DFT results

When Cs2AgAsI6 (space group Fm-3m) is calculated with r²SCAN+rVV10, the energy separation between the two highest valence bands is 0.42 eV.

We ran r2SCAN on KBa2BiO5 (space group Immm) and found that its energy separation between the two highest valence bands is 0.03 eV.

We ran r²SCAN+rVV10 on K2MgSnSe4 (space group I-42m) and found that its energy separation between the two highest valence bands is 0.00 eV.

When C11H12ClN3O (space group P-1) is calculated with r²SCAN+rVV10, the energy separation between the two highest valence bands is 0.03 eV.

When Sr3Al4O9 (space group P-1) is calculated with r2SCAN, the energy separation between the two highest valence bands is 0.00 eV.

When Bi2SnS4 (space group Pnma) is calculated with r²SCAN+rVV10, the energy separation between the two highest valence bands is 0.00 eV.

We ran r2SCAN on CaGa4O7 (space group C2/c) and found that its energy separation between the two highest valence bands is 0.23 eV.

We ran r²SCAN+rVV10 on K3Ag2CeCl9 (space group P-3m1) and found that its energy separation between the two highest valence bands is 0.00 eV.

We ran r2SCAN on Li2Cu2ZrS4 (space group C2/m) and found that its energy separation between the two highest valence bands is 0.14 eV.

When K3PmDy2S6 (space group C2/m) is calculated with r²SCAN+rVV10, the energy separation between the two highest valence bands is 0.00 eV.

When CsKBe2Cl6 (space group C2/c) is calculated with r²SCAN+rVV10, the energy separation between the two highest valence bands is 0.07 eV.

We ran r2SCAN on Ca2Ga2O5 (space group Ima2) and found that its energy separation between the two highest valence bands is 0.38 eV.

We ran r2SCAN on ZrH2S (space group R3m) and found that its energy separation between the two highest valence bands is 2.24 eV.

We ran r2SCAN on RbGaO2 (space group Pbca) and found that its energy separation between the two highest valence bands is 0.00 eV.

When SrMg3SnN4 (space group Cm) is calculated with r2SCAN, the energy separation between the two highest valence bands is 0.07 eV.

When LiBH3 (space group C2/m) is calculated with r2SCAN, the energy separation between the two highest valence bands is 0.85 eV.

We ran r²SCAN+rVV10 on Ag3PTe4 (space group Pmn21) and found that its energy separation between the two highest valence bands is 0.14 eV.

When tetragonal lanthanum oxide fluoride is calculated with r2SCAN, the energy separation between the two highest valence bands is 0.45 eV.

When AuGaS2 (space group R-3m) is calculated with r2SCAN, the energy separation between the two highest valence bands is 0.84 eV.

We ran r²SCAN+rVV10 on C13H10N2O3 (space group P-1) and found that its energy separation between the two highest valence bands is 0.00 eV.

We ran r2SCAN on Mg2TiTa2N6 (space group C2/m) and found that its energy separation between the two highest valence bands is 0.00 eV.

We ran r2SCAN on Cs3Zn2PaO6 (space group P-3m1) and found that its energy separation between the two highest valence bands is 0.38 eV.

We ran r²SCAN+rVV10 on C13H9CdNO4 (space group C2/c) and found that its energy separation between the two highest valence bands is 0.00 eV.

We ran r2SCAN on fergusonite lanthanum orthoniobate and found that its energy separation between the two highest valence bands is 0.07 eV.

When BaTiS3 (space group Cmc21) is calculated with r2SCAN, the energy separation between the two highest valence bands is 0.35 eV.

We ran r²SCAN+rVV10 on CsNa2CuBr4 (space group Cmcm) and found that its energy separation between the two highest valence bands is 0.00 eV.

We ran r²SCAN+rVV10 on TbSb3S6 (space group P2_1/m) and found that its energy separation between the two highest valence bands is 0.31 eV.

When C9H12LiNO3 (space group P-1) is calculated with r²SCAN+rVV10, the energy separation between the two highest valence bands is 0.06 eV.

We ran r2SCAN on Cs3KTe2O8 (space group P-3m1) and found that its energy separation between the two highest valence bands is 0.00 eV.

When CaP (space group P-62m) is calculated with r2SCAN, the energy separation between the two highest valence bands is 0.00 eV.

When PaRhSbH (space group P3m1) is calculated with r2SCAN, the energy separation between the two highest valence bands is 0.83 eV.

When Cu2C5NH4SCl (space group Pc) is calculated with r2SCAN, the energy separation between the two highest valence bands is 0.00 eV.